amorphous InGaZnO4 (cooled at 270 K/ps), O atom (neighbours Zn at 1.91 Å (which has 4 O), Zn at 1.92 Å (5 O), In at 2.03 Å (5 O)), defect-free, quenched sample 3, 1 eV broadening, energy scale calibrated to ZnO's measured peak by r²SCAN with a full core hole (remark: not checked against measurements; a learned potential made the glass) → σ_peak (O K-edge absorption, 1st of 4 peaks) 0.88 Mb, peak absorption cross section at the oxygen K edge (2nd peak out of 4) 0.79 Mb, σ_abs at the 3rd of 4 O K-edge peaks 0.59 Mb, photoabsorption cross-section σ at O K-edge peak 4 of 4 0.55 Mb